{"compound": "Pt4CoFe3", "space_group": "P4/mmm", "method": "DFT-PBEsol", "net magnetic moment μ [μ_B/atom]": 1.5}
{"compound": "Sc6PtS2", "space_group": "P-62m", "method": "DFT-r2SCAN", "E_form [eV atom⁻¹]": -1.1}
{"compound": "PbMgSSe", "space_group": "P-6m2", "method": "DFT-PBEsol", "remark": "doubtful", "average high-frequency dielectric constant": 10.56, "long-wavelength index of refraction (isotropic average)": 3.250}
{"compound": "Ni4Hf5Ge", "space_group": "P4/mmm", "method": "DFT-HSE06", "remark": "doubtful: it includes the strain energy of another functional's geometry", "E_form [eV atom⁻¹]": -0.3}
{"compound": "CoTa2", "space_group": "I4/mcm", "system": "+1.6% uniaxial strain along [001], other dimensions held", "method": "DFT-r2SCAN", "remark": "doubtful: the average over energy may be far from the value at the Fermi level itself, and can even change the other way", "electronic density of states near the Fermi level (within about 0.2 eV) [states/eV per atom]": 0.873}
{"compound": "CuSbTe3", "space_group": "Cmc21", "method": "DFT-r2SCAN", "V/N [Å^3/atom]": 31}
{"compound": "RhTi2", "space_group": "I4/mmm", "system": "at 7.5 GPa", "method": "DFT-HSE06", "electronic density of states near the Fermi level (within about 0.2 eV) [states/eV per atom]": 0.304, "average v_F [10⁵ m/s]": 5.907}
{"compound": "ε-iron monosilicide", "system": "-3% biaxial strain in the (110) plane", "method": "DFT-PBEsol", "strong-absorption edge at α = 10 × 10⁴ cm⁻¹ [eV]": 0.198, "reflectance (589 nm) [%]": 45.38, "index of refraction n for 589 nm light": 3.658, "Im(ñ) at 589 nm": 2.257, "index of refraction n for 193 nm light": 2.853, "Im(ñ) at 193 nm": 2.382}